formula	symmetry	system	functional	remark	ΔE_sub [eV]
Bi3Sb3S4Te5	P1	Si substituting for Bi (next to 3 S and 3 Te), 1 in 6	r²SCAN+D3(BJ)	doubtful	0.44
PtSe2	R-3m	W substituting for Pt, 1 in 8	PET-OMat-S (machine-learned potential)	doubtful: it includes the strain energy of another functional's geometry	1.58
AlGa3P2Sb2	R3m, no. 160	Zn_Ga center (site 1 of 3), 1 out of 12	r2SCAN	-	0.13
RhTa4V3	P4/mmm, no. 123	Fe_V center (site 3 of 3), 1 out of 12	mBEEF	doubtful: it includes the strain energy of another functional's geometry	-0.14
AsNb3P5Ta3	P1, no. 1	W_Ta center (next to 4 As and 2 P), 1 out of 12	PBEsol	-	0.97
rock salt SnTe	Fm-3m, no. 225	W_Sn center, 1 out of 16	SevenNet-l3i5 (machine-learned potential)	-	2.41
GaIn8Pt3	Pm-3m, no. 221	Co_Pt center, 1 out of 6	r²SCAN+rVV10	-	2.13
Ga2LaZn5	Immm, no. 71	Sn_Ga center, 1 out of 8	HSE06	-	0.47
Al4Ca	I4/mmm, no. 139	Cd_Ca center, 1 out of 9	PET-OMat-S (machine-learned potential)	-	1.96
GeIn2MgN4	I-42m, no. 121	Cu_Mg center, 1 out of 5	PET-OMat-S (machine-learned potential)	-	3.43
AlAs6In5	C2, no. 5	Ga_Al center, 1 out of 4	HSE06	-	0.36
In2Al4P3As3	P3m1	Ga substituting for In (next to 3 As and 1 P), 1 in 8	r²SCAN-L	doubtful: it includes the strain energy of another functional's geometry	-0.42
K5HBr4	I4/mmm, tetragonal	Rb-for-K substitution (next to 6 Br), substituted fraction x = 1/15	SevenNet-l3i5 (machine-learned potential)	-	0.06
Au3GeSn4Sr2	C222, no. 21	Pt_Au center (5-fold site), 1 out of 9	r2SCAN	-	-0.88
NiPt2Y3	P21/m, no. 11	Ca_Y center (next to 1 Ni and 6 Pt), 1 out of 12	HSE06	-	0.95
Hg7STe6	I-4m2	Cu substituting for Hg (site 4 of 4), 1 in 14	SCAN+rVV10	doubtful: it includes the strain energy of another functional's geometry	0.26